First-principles data

When BaGe2As2 (P42mc) (+4.5% [001]/[100] shear strain) is calculated with HSE06, the average nearest-neighbor distance ⟨d_NN⟩ is 2.612 angstrom, the minimum distance from Ge to its nearest neighbors is 2.413 angstrom and the d_max from Ge to its first coordination shell is 2.589 angstrom.

When CrAl4 (I4/m) (spin polarization neglected) is calculated with PBEsol, the lattice constant a is 6.454 angstrom, the c lattice constant is 3.417 angstrom, the calculated density is 3.731 g/cm^3 and the average nearest-neighbor distance ⟨d_NN⟩ is 2.612 angstrom.

We ran r2SCAN+rVV10 on Ti2ReS3Se3 (Cm) and found that its mean distance d_avg of the 6 nearest atoms from the Ti site is 2.475 angstrom.

We ran r²SCAN on Ni2CoAl3 (P3m1) and found that its calculated density is 5.658 g/cm^3, its average nearest-neighbor distance ⟨d_NN⟩ is 2.458 angstrom, its lattice constant a is 2.697 angstrom, its c lattice constant is 11.99 angstrom and its mean distance d_avg of the 12 nearest atoms from the Co site is 2.602 angstrom.

When Pt4FeZn3 (I4/mmm) is calculated with r²SCAN, the total magnetic moment per atom is 0.5 μ_B/atom.

When NaCP (Cm) (at 0.5 GPa) is calculated with optPBE-vdW, the volume is 22 Å³ per atom.

We ran TPSSh on CdGa2SiAs4 (I-42m) and found that its calculated band-gap energy is 1.1 eV.

We ran PBEsol on divanadium trisulfide (V2S3) (R-3c) and found that its calculated density is 4.362 g/cm^3, its average nearest-neighbor distance ⟨d_NN⟩ is 2.309 angstrom, its lattice constant a is 5.594 angstrom, its c lattice constant is 16.70 angstrom and its mean distance d_avg of the 6 nearest atoms from the V site is 2.337 angstrom. In experiments on V2S3 (phase not stated), the density is 4.72 g/cm³ (294 K).

We ran TM on V4CuNi3 (Fmm2) (+1.5% biaxial strain in the (001) plane) and found that its average DOS within approximately ±0.2 eV of the Fermi level is 1.186 states/eV per atom.

When ordered InP0.25As0.25Sb0.5 (Aem2) (at 1.5 GPa) is calculated with GAM, the volume is 32 Å³ per atom.

When GeH3Cl (Cmc21) (+1% biaxial strain in the (001) plane) is calculated with Hartree-Fock, the calculated direct band gap is 13.54 eV.

When Ta2WMo6 (C2/m) (+2% axial strain along [001] at fixed cross-section) is calculated with HSE06, the calculated band-gap energy is 0.0 eV.

We ran PBEsol on ordered Cd0.6Zn0.4Se0.4Te0.6 (Imm2) and found that its average electron effective mass is 0.06 m0.

We ran PET-OMat-S (machine-learned potential) on Sb4MnSe8 (R-3m) and found that its elastic tensor component C44 is 18.35 GPa, its VRH Poisson's ratio is 0.279, its longitudinal sound speed in the polycrystalline material is 3.322 km s⁻¹, its polycrystalline transverse sound velocity is 1.841 km s⁻¹ and its elastic Debye temperature θ_D is 204.6 K.

When K2ZnSnSe4 (I-42m) is calculated with SevenNet-0 (machine-learned potential), the volume is 29 Å³ per atom.

When YIn2Ga6 (P6/mmm) is calculated with PET-OMat-S (machine-learned potential), the formation energy from the elements is -0.1 eV per atom.

When ordered BeGe0.5Si0.5Bi2 (I-4) is calculated with HSE06 (remark: doubtful), the calculated direct band gap is 0.383 eV.

When TiZrTaSe6 (P3m1) is calculated with rVV10, the average DOS within approximately ±0.2 eV of the Fermi level is 0.424 states/eV per atom.

We ran LDA on Sc8In2AlGa (Imm2) and found that its average DOS within approximately ±0.4 eV of the Fermi level is 1.185 states/eV per atom.

We ran HSE06 on molybdenum(VI) sulfide (MoS3) (Pnma) (biaxially strained by +1.2% in the (001) plane) and found that its calculated direct band gap is 1.962 eV.

When hafnium(IV) silicate (HfSiO4) (I41/amd) (biaxially strained by -0.5% in the (001) plane) is calculated with HSE06, the calculated band-gap energy is 7.3 eV. In the lab, unstrained HfSiO4 (amorphous) shows a band gap of 6.0 eV.

When ordered Sn0.25Ge0.75Se0.5Te0.5 (R3m) is calculated with rev-vdW-DF2, the average electron effective mass is 0.39 m0.

We ran LAK on Cu4AuIn (C2/m) and found that its average DOS within approximately ±0.2 eV of the Fermi level is 0.284 states/eV per atom.

We ran PBEsol on Mg6GaAl (P4/mmm) and found that its volume is 20 Å³ per atom.

When Pt4PdCo7 (P-1) is calculated with PBEsol, the volume is 12 Å³ per atom.

When RbLiWO4 (P31c) is calculated with PET-MAD-S 1.6 (machine-learned potential) (remark: without LO-TO splitting), the highest Γ-point phonon frequency is 934 cm-1.

When CoPd4Ni2Cu (P4mm) is calculated with HSE06 (remark: doubtful: it relaxed to a cell whose proportions differ from the given one's by over 8%), the total magnetic moment per atom is 0.7 μ_B/atom.

We ran PET-OMat-S (machine-learned potential) on Cs3K2AuSb2 (R-3m) and found that its Hill-averaged shear modulus G_H is 7.22 GPa, its isotropic Young's modulus in the Voigt–Reuss–Hill (VRH) scheme is 18.50 GPa, its elastic tensor component C11 is 26.98 GPa, its elastic tensor component C12 is 10.60 GPa, its elastic tensor component C13 is 5.22 GPa and its elastic tensor component C33 is 31.18 GPa.

When YCu (Cmcm) is calculated with r²SCAN, the calculated density is 5.878 g/cm^3, the average nearest-neighbor distance ⟨d_NN⟩ is 2.756 angstrom, the lattice constant a is 3.746 angstrom, the b is 10.25 angstrom, the c lattice constant is 4.487 angstrom and the mean distance d_avg of the 9 nearest atoms from the Cu site is 2.893 angstrom.

When UGa3 (P4/mmm) is calculated with LDA (remark: not the ground state), the total magnetic moment per atom is 0.0 μ_B/atom.

We ran r2SCAN+D3(BJ) on C18H14N2S4 (P21/c) (biaxially strained by -1% in the (100) plane) (remark: doubtful) and found that its m_h* (harmonic average over directions) is 4.017 m0.

When Ge2Bi2Te5 (Cm) (biaxially strained by -0.8% in the (100) plane) is calculated with MACE-MPA-0 (machine-learned potential), the strain energy per atom is 0.954 meV atom⁻¹ and the half-trace of the in-plane stress tensor (compression negative) is -0.570 GPa.